r2SCAN+rVV10 predicts that R-3m AgScO2(0001) on R-3c LaAlO3(0001) has a work of interfacial separation of 1.90 J/m2, a minimum atom–atom distance between film and substrate of 2.13 Å and a potential step due to the interface dipole of -1.65 eV.

r2SCAN+rVV10 predicts that TiP2S6(110) [Fdd2] on top of Ag2O(100) [Pn-3m] has a work of interfacial separation of 0.795 J/m2, a minimum atom–atom distance between film and substrate of 1.52 Å and a potential step due to the interface dipole of -0.00294 eV.

HSE06+SOC gives the In0.1875Al0.25Ga0.5625As/Al0.1875Ga0.8125As0.125P0.875 heterojunction, pseudomorphic on GaAs(001) a conduction band discontinuity ΔEc (positive if higher in Al0.1875Ga0.8125As0.125P0.875) of -0.0247 eV, a valence band discontinuity ΔEv (positive if higher in In0.1875Al0.25Ga0.5625As) of 0.288 eV, a calculated energy gap of In0.1875Al0.25Ga0.5625As of 1.43 eV and a calculated energy gap of Al0.1875Ga0.8125As0.125P0.875 of 1.69 eV.

r2SCAN+rVV10 with HSE06 band edges predicts that NbGa3(101) [I4/mmm] on top of CaPtO3(010) [Cmcm] (remark: this method failed a lab check: a barrier's change between two metals on one substrate) has a φBn of 1.11 eV and a φBp of 2.00 eV.